First-principles data

| compound | space group | functional | elastic Debye temperature [K] |
|---|---|---|---|
| Ag2CsCl2I | P21/m | PBEsol | 96.23 |
| Al4P2AsSb | I-4 | PET-OMat-S (machine-learned potential) | 400.2 |
| Nb-Pt compound Nb5Pt | Cmmm | PBEsol | 342.8 |
| Ir2ZnGe | Fm-3m | SOGGA | 259.4 |